Within DFT-HSE06, K2NiF4-type dicalcium germanate (space group No. 139) (+0.75% biaxial strain in the (100) plane) is found to have a computed band gap of 4.99 eV.
Within TASK, rhombohedral TaNi2LaO6 (space group No. 146) is found to have a largest spin moment on one atom of 1.620 μB.
trigonal SnHf2Se6 (space group No. 162) was studied in PET-OMat-S+D3(BJ) (machine-learned potential), where its formation energy equals -0.96 eV per atom.
Within DFT-PBEsol, tetragonal Co2RhTi (space group No. 123) is found to have a lowest optical phonon at the zone centre (negative if imaginary) of 180.5 cm⁻¹.